Computed values

| compound | symmetry | case | method | remark | isotropic ¹⁴N hyperfine coupling a [MHz] | axial ¹⁴N hyperfine coupling b (A∥ = a + 2b) [MHz] | quadrupole coupling eQVzz/h of ¹⁴N [MHz] | net spin on the atom (in its Voronoi cell) [electrons] |
|---|---|---|---|---|---|---|---|---|
| beta-Si3N4 | P6_3/m, No. 176 | substitutional Ge on the Si site, charge -1, spin 1/2, about Cs symmetry, nucleus: N with 2 Si at 1.65 to 1.69 Å and 1 Ge at 1.92 Å, 1.92 Å from the atom with the most spin, mean of 2 alike | DD-PBE0 on HSE06 geometries | this charge is never the stable one | 93.5 | 7.15 | -1.89 | 0.167 |